First-principles data

third intermediate in the aqueous cleavage of the Si-N bond of Si(NHSiH3)2(NH2)-NH2 (a cluster model of silicon nitride) by HO2⁻ (keeping its O-O bond), 3 further explicit waters, etchant at 1 mol/L, associative path; at this point: adduct
functional: B3LYP-D4/C-PCM
length of the Si–N bond to the leaving group: 2.036 angstrom
new Si–O bond length: 1.718 angstrom
angle between the newly formed bond and the leaving-group bond: 87 degrees

NH2/NH-terminated β-Si3N4(0001) (6.0 and 6.0 nm⁻², respectively), reaction Si-N-H* + WF6 → Si-N-WF5* + HF (next cycle's ligand exchange; following N-H* + SiCl4 → N-SiCl3* + HCl and then N-SiCl3* + NH3 → N-SiCl2(NH2)* + HCl and then N-SiCl2(NH2)* + NH3 → N-SiCl(NH2)2* + HCl and then N-SiCl(NH2)2* + NH3 → N-Si(NH2)3* + HCl; the grafted Si is bonded to one NH of the surface), slab area 1.50 nm² per cell
functional: transition-state theory on rev-vdW-DF2//r2SCAN+rVV10
remark: r2SCAN+rVV10 missed its lab check on barriers
log10 of the number of barrier crossings per second per free site from the gas at 1 Torr and 100 °C: -1.8
log10 of the number of barrier crossings per second per free site from the gas at 1 Torr and 200 °C: -1.5
log10 of the number of barrier crossings per second per free site from the gas at 1 Torr and 300 °C: -1.4
log10 of the number of barrier crossings per second per free site from the gas at 1 Torr and 400 °C: -1.2
log_10 k(100 °C) for barrier crossing by the adsorbed reactant (k in s⁻¹): 1.2
log_10 k(200 °C) for barrier crossing by the adsorbed reactant (k in s⁻¹): 3.7

H loss from CH2OH* to give HCHO* and H* on the N-terminated (10-11) facet of epsilon-TaN
functional: r2SCAN+rVV10//rev-vdW-DF2
remark: the same calculation in rev-vdW-DF2 missed its lab check
E_a from the adsorbed reactant: 0.40 eV

magnesium aluminate spinel, point defect Pb(Mg)
functional: DD-RSH-CAM
luminescence band width at 300 K for capture of a hole by the defect with charge 0: 0.77 eV

surface reaction MoO2Br2_ads → MoO2Br_ads + Br_ads on Mo(110) with 3.6 × 10¹⁴ cm⁻² of preadsorbed C2H5, cell cross-section 1.12 nm^2
functional: rev-vdW-DF2
remark: this method missed its lab check on clean surfaces' barriers; the layer rearranges into a higher form than its reference, and a lower one may exist; the saddle has no imaginary mode on a rigid slab
E_a from the adsorbed reactant: 0.42 eV

AlH(CH3)2* dissociation into Al(CH3)2* and H* on Al-terminated Al3Ta(110) with 8.6 preadsorbed Cl atoms per nm², cell cross-section 1.4 nm^2
functional: rev-vdW-DF2
remark: the layer has a lower arrangement that the search missed; the surface itself rearranges; counts from the reactant's rearranged layer; may include a further rebuilding of the surface; the barrier may be too low, as DFT didn't follow the whole path
d(Al–H) at the transition state for the bond being cleaved: 2.42 angstrom
imaginary frequency of the transition state (magnitude, rigid slab): 329 1/cm
net adsorbate charge at the transition state from Bader analysis: -0.16 e
zero-point energy contribution to the forward activation barrier: -0.05 eV

hydrogenated amorphous SiC with 42 atomic percent hydrogen (simulated as Si40C44H60), reaction Si-C + HCl → Si-Cl + H-C of one molecule with one Si-C bond, Si–C 1.95 Å, one bond taken as typical, target Si linked to 1 H and 3 C, outgoing C linked to 4 Si at 108°/109°/110° to the bond
functional: r2SCAN on r2SCAN+rVV10 geometries
remark: the same calculation in r2SCAN+rVV10 missed its lab check on reaction energies; the glass is a bond-switching model
energy change on reaction, starting from the free gas and the gas-free glass (negative when favoured): 0.03 eV

MoO2Cl2 adsorbate on Ge(111) with a complete Ge–Cl termination layer, undissociated, 0.80 molecules/nm²
functional: rev-vdW-DF2//r2SCAN+rVV10
remark: not checked against measurements
E_ads (negative for stable adsorption): -0.26 eV